Calculated properties

crystal & symmetry & system & theory & remark & result \\
\hline
Sb2OSe2 & Cmc21 & - & r2SCAN & - & volume 24 Å³/atom \\
MoWN4 & Pmm2 & - & r2SCAN & - & highest zone-centre vibration of the computed cell 1086 cm⁻¹; energy of mixing from MoN2 and WN2 in the P-6m2 structure -1.708 meV/atom \\
LaYCo$_2$Ge$_2$Si$_4$ & Amm2 & - & PBEsol & - & volume 16 Å³/atom \\
ordered GaAs$_{0.5}$Sb$_{0.5}$ & P3m1 & - & PBEsol & - & shear modulus (Hill average) 33.41 GPa; Young's modulus (Hill average) 84.15 GPa; elastic constant C11 105.4 GPa; elastic constant C12 39.82 GPa; elastic constant C13 26.22 GPa; elastic constant C33 129.2 GPa \\
Hf$_2$PtS$_6$ & P-3m1 & - & rVV10 & - & lowest optical phonon at the zone centre (negative if imaginary) 21.86 cm⁻¹ \\
TaPt$_2$S$_3$Se$_3$ & P3m1 & - & optB86b-vdW & - & density of states within about 0.2 eV of the Fermi level 0.257 states/eV per atom \\
Mg$_6$Pd$_2$Zn & P-3m1 & - & TM & - & volume 17 Å³/atom \\
In2SSeTe & Cm, monoclinic & - & PBEsol & - & bulk modulus 22 GPa \\
Ga3SeS & P2/m & - & LDA & - & density of states within about 0.2 eV of the Fermi level 0.271 states/eV per atom \\
Ba$_2$ZrGeO$_6$ & P4/mmm & - & MS2 & - & theoretical band gap 2.1 eV \\
YWN$_3$ & Pmc2$_1$ & - & RPA@r²SCAN & - & formation energy -1.0 eV/atom \\
V$_2$Te & P4/nmm & - & rVV10 & - & lowest optical phonon at the zone centre (negative if imaginary) 30.89 cm⁻¹ \\
CaCd$_2$Sb$_2$ & P-3m1 & at 8 gigapascals & PBEsol & - & lowest optical phonon at the zone centre (negative if imaginary) 58.51 cm⁻¹ \\
Sb3GaN2As2 & Amm2 & - & LDA & - & volume 19 Å³/atom \\
TaMo3CN & Imm2 & - & PBEsol & - & phonon-limited resistivity at 300 K 30 μΩ cm \\
Sc$_5$Nb$_2$O$_{12}$ & C2/m & - & PBEsol & without LO-TO splitting & highest zone-center phonon frequency 774 cm-1 \\
MgCd3S3Se & P3m1 & +1.2% biaxial strain in the (0001) plane & r2SCAN & without LO-TO splitting & highest zone-center phonon frequency 317 cm-1 \\
ordered Mg$_{0.5}$Zn$_{0.5}$Te & P-4m2 & [001] axis strained uniaxially by -1.2% & PET-MAD-S 1.6 (machine-learned potential) & - & mean lattice thermal conductivity at 300 K 14.35 W/(m K); lattice thermal conductivity across the c axis at 300 K 15.21 W/(m K); lattice thermal conductivity along the c axis at 300 K 12.64 W/(m K); mean lattice thermal conductivity at 300 K with a single isotope of each element 14.98 W/(m K) \\
YGaAl$_3$N$_5$ & Imm2 & - & r2SCAN & - & density 4.304 g/cm³; mean distance to the nearest neighbour 1.950 Å; lattice constant a 3.229 Å; lattice constant b 3.229 Å; lattice constant c 22.91 Å; mean distance from the Y site to its 4 nearest neighbours 2.205 Å \\
Si2GeSn & Fmm2 & +1.5% uniaxial strain along [001], other dimensions held & r²SCAN+rVV10 & - & theoretical band gap 0.0 eV \\
CdSiN2 & I-42d & -1.2% biaxial strain in the (001) plane & LDA & without LO-TO splitting & highest zone-center phonon frequency 917 cm-1 \\
GeAs$_2$Te$_4$ & R-3m & - & r²SCAN+rVV10 & without LO-TO splitting & highest zone-center phonon frequency 200 cm-1 \\
La$_2$YLuPSbBi$_2$ & Pm & - & PBEsol & - & density of states within about 0.4 eV of the Fermi level 0.236 states/eV per atom; shear modulus (Hill average) 34.42 GPa; Young's modulus (Hill average) 87.30 GPa; highest zone-centre vibration of the computed cell 230.4 cm⁻¹; energy of mixing from La2Y2PSbBi2 and La2Lu2PSbBi2 in the P2/m structure -1.157 meV/atom; Poisson's ratio (Hill average) 0.268 \\
MnSc$_2$S$_2$Se$_2$ & P1 & - & HSE06 & - & largest spin moment on one atom 4.479 μB \\
Be2Zn3S2Se3 & R3m & - & PBEsol & - & mean electron effective mass 0.18 m_e \\
PdAu & R-3m & - & r2SCAN & doubtful: two programs disagree under PBEsol & lattice constant c 13.81 Å \\
Pt$_2$Ni$_2$CuRu$_3$ & Fmmm & (001) biaxial strain, ε = +1% & MS-B86bl & - & density of states within about 0.2 eV of the Fermi level 1.488 states/eV per atom \\
ordered HgBr$_{0.5}$I$_{0.5}$ & P4$_2$cm & - & rVV10 & - & lowest optical phonon at the zone centre (negative if imaginary) -61.47 cm⁻¹ \\
CaInP & P3m1 & - & N12 & - & formation energy -0.5 eV/atom \\
Rb$_3$AuI$_4$ & Cmmm & - & SCAN & - & theoretical smallest direct gap 2.860 eV \\
Ga$_5$AlN$_4$As$_2$ & P3m1 & - & HSE06 & - & volume 15 Å³/atom \\
LaYPt$_2$ & Amm2 & (001) biaxial strain, ε = -0.8% & PBEsol & - & lowest optical phonon at the zone centre (negative if imaginary) 67.74 cm⁻¹ \\